At the AM05 level, Al3Rh2 (No. 164) (remark: doubtful: it includes the strain energy of another functional's geometry) shows a ΔHf of -0.8 eV atom⁻¹. According to PET-OMat-S (machine-learned potential), Ga2O8SbTa (No. 65) (P = 6 GPa) has a K0 of 213 GPa. At the HSE level, BaCaMg4Sb4 (No. 65) shows a mean atomic volume of 29 Å3/atom. At the HSE level, BiOSc3 (No. 221) shows a calculated electronic band gap of 0.0 eV. According to r²SCAN, Al5Rh2Ta (No. 139) has a N(E) within ~0.2 eV of EF of 0.159 states/eV per atom, a Hill-averaged shear modulus GH of 102.2 GPa, a Hill Young's modulus EH of 253.7 GPa, an elastic tensor component C11 of 288.1 GPa, an elastic tensor component C12 of 97.49 GPa and an elastic tensor component C13 of 111.4 GPa. According to r²SCAN, Nb2Mo5 (I4/mmm) (-0.8% uniaxial strain along [110]) has a mean ε_trans of 0.276 %. At the optB88-vdW level, Ag2Bi2Ca2S3Se3 (No. 6) shows a calculated minimum direct band gap of 1.344 eV. At the GGA-PBEsol level, B3Ta3W (No. 160) (P = 3 GPa) shows a N(E) within ~0.2 eV of EF of 0.422 states/eV per atom. According to mBEEF, In2Mg5Pd (No. 139) ((001) plane strained biaxially by -0.5%) has a total energy per atom referenced to zero strain of 0.360 meV atom⁻¹ and an average in-plane stress (tensile positive) of -0.506 GPa. At the PET-MAD-S 1.6 (machine-learned potential) level, RhSb2 (rhodium diantimonide) (No. 14) (uniaxial strain ∥ [100]: +2.4%, transverse dimensions constant) shows a total energy per atom referenced to zero strain of 7.231 meV atom⁻¹ and a uniaxial stress σ (positive in tension) of 4.277 GPa. At the GLLB-SC level, a 2D slab of Cl2NbSe2 (-1% in-plane uniaxial strain perpendicular to the shortest lattice vector) shows a calculated minimum direct band gap of 2.237 eV. According to SCAN+rVV10, B2BaNa2O6Sr (No. 12) (ordering with C2/m symmetry, 40% of pairs unlike) (remark: doubtful: it includes the strain energy of another functional's geometry) has a ΔHf of -2.8 eV atom⁻¹. According to HLE17, O6TeW (No. 147) has a strong-absorption onset (α = 10 μm⁻¹) of 2.463 eV, an optical reflectance for 589 nm light of 26.69 %, a 589 nm refractive index of 3.136, a k at 589 nm of 0.061, a 193 nm refractive index of 1.295 and a k at 193 nm of 0.663. According to HSE, HfMo2Si4Zr3 (No. 38) ((001) plane strained biaxially by +2%) has a calculated electronic band gap of 0.0 eV. According to PET-OMAD-S (machine-learned potential), Ti2MoGe2 (P4/mbm) has a K0 of 162 GPa. According to r²SCAN, ordered Sr0.5Ca0.5P2 (No. 5) has a N(E) within ~0.2 eV of EF of 0.184 states/eV per atom. At the GGA-PBEsol level, Ru9Pt (P-6m2) (+5.4% shear strain between [1-100] and [11-20]) shows a N(E) within ~0.2 eV of EF of 0.852 states/eV per atom, a total energy per atom referenced to zero strain of 23.53 meV atom⁻¹ and a shear stress component of 10.47 GPa. At the DD-RSH-CAM level, Li10O9Zn4 (No. 137) (under biaxial strain of +1.5% in the (001) plane, other dimensions fixed) shows a calculated minimum direct band gap of 6.024 eV. At the r²SCAN level, GeTa2Se4 (C2/m) shows a N(E) within ~0.2 eV of EF of 0.404 states/eV per atom. According to SOGGA11, N2TeZr2 (No. 71) has a longitudinal wave velocity of the polycrystalline aggregate of 5.379 km s⁻¹, a transverse acoustic velocity vT in polycrystalline form of 2.655 km s⁻¹ and a ΘD (elastic) of 330.2 K. According to GFN1-xTB (tight binding), InGa3P4 (P3m1) (-2% biaxial strain in the (10-10) plane) has a mean atomic volume of 23 Å3/atom. According to r²SCAN, BaCdSe4Ti (No. 11) has a ΔHf of -1.4 eV atom⁻¹. At the optPBE-vdW level, ordered ZrS0.5Te1.5 (No. 6) shows a N(E) within ~0.2 eV of EF of 0.201 states/eV per atom. According to MACE-MPA-0+D3(BJ) (machine-learned potential), C4H4Br2HgN2 (No. 15) (remark: doubtful: it relaxed to a cell whose proportions differ from the given one's by over 8%) has a ΔHf of -0.2 eV atom⁻¹.